| Crystal | Symmetry | Case | experimental value | Method | Bulk modulus B [GPa] |
|---|---|---|---|---|---|
| BiPd6Sc | No. 225 | - | - | r²SCAN | 151 |
| CsNbO6U | No. 14 | - | - | r2SCAN+rVV10 | 39 |
| BaHfSe3 | No. 62 | - | - | r2SCAN+rVV10 | 68 |
| GaGeNi2Zn | No. 156 | - | - | r²SCAN | 142 |
| CoGe | Pnma | no spin | - | r²SCAN | 170 |
| Co2HgO4 | No. 51 | - | - | PBE | 47 |
| Al2LiSc3 | No. 164 | - | - | r²SCAN | 66 |
| PtAu7In2 | Amm2 | - | - | r²SCAN | 140 |
| TeY | No. 194 | - | TeY (phase not stated): bulk modulus 67 GPa | r²SCAN | 64 |
| C54 TiGe2 | Fddd | - | - | PBE | 112 |
| ScRe5B3 | Fmmm | - | - | r²SCAN | 330 |
| B4LuV | No. 65 | - | - | r²SCAN | 221 |
| Hg2O | No. 15 | - | - | r2SCAN+rVV10 | 48 |
| BW2 | No. 140 | - | - | r²SCAN | 349 |
| BiMgRb | No. 129 | - | - | r2SCAN+rVV10 | 22 |
| spinel CdGa2O4 | No. 227 | - | - | r2SCAN+rVV10 | 186 |